Compound; Functional; Remark; Result
amorphous C-Si-H-N (30 at.% Si, 20 at.% H and 9 at.% N, balance C, 2.098 g/cc); r2SCAN+rVV10; a learned potential made the glass; p -2.5 GPa
amorphous Hf74La17Si9 oxynitride with 30% N; r2SCAN+rVV10; "a learned potential made the glass; this method failed its lab check; its conductivities tend to be low"; "κ_AF at 100 K 0.385 W m-1 K-1; κ_AF at 150 K 0.516 W m-1 K-1; κ_AF at 200 K 0.616 W m-1 K-1; κ_AF at 250 K 0.688 W m-1 K-1; κ_AF at 400 K 0.806 W m-1 K-1; κ_AF at 500 K 0.842 W m-1 K-1"